Task: estimate the DFT-HSE06 result for the (100) surface of Cs2SnCl2I2 [I4/mmm] (8.3 Å film).
Answer: ionization potential 5.26 eV

Q: What does r2SCAN+D3(BJ)-ATM give for the (11-20) surface of In3GaP2Sb2 [R3m] (10.8 Å film)?
A: The ionization potential is 5.01 eV.

Task: estimate the DFT-PBEsol result for a (11-20)-oriented surface of AuGaS₂ [R-3m, no. 166] (film 7.2 angstroms in thickness).
Answer: ionization potential 6.07 eV

Q: What does DFT (LDA) give for a sheet of Sc2STe2 [Cm] (2 layers) (remark: doubtful: the k-points may have missed a band edge, or a crossing of bands)?
A: The ionization potential is 5.19 eV.

Task: estimate the N12 result for the (010) surface of CuAlSTe [Cc] (15.9 Å film).
Answer: ionization potential 4.99 eV

Q: What does DFT-r2SCAN give for a neutral missing selenium atom (v_Se) (site 2 of 2) in a sheet of ordered MoS₁.₂₅Se₀.₅Te₀.₂₅ (36-site supercell) (remark: doubtful)?
A: The ionization potential is 5.41 eV.

Q: What does HSE12s give for the (110) surface of YbBr2 [Pbcn] (10.1 Å film)?
A: The ionization potential is 6.57 eV.

Q: What does DFT (LDA) give for the (100) surface of KGeF3 [P21/m] (13.5 Å film)?
A: The ionization potential is 5.48 eV.